unsupported (-111) nanosheet comprising 6 cationic layers of m-Hf0.5Zr0.5O2 (P21/c), alternating Hf/Zr cation planes, unpassivated, 2 Nd_Hf + 1 V_O per 44 Å² surface cell, dopants in the subsurface (second) cation layer / r2SCAN+rVV10 (remark: not checked against measurements; includes a move of the O vacancy to the surface) / mean effective coordination number of Nd: 7.25 / mean bond length of Nd: 2.369 Å / mean Bader charge of Nd: 2.16 e / shortest distance from Nd to Nd: 3.66 Å / shortest distance from Nd to O vacancy: 4.60 Å / mean change in the bond vectors far from the dopants: 0.06 Å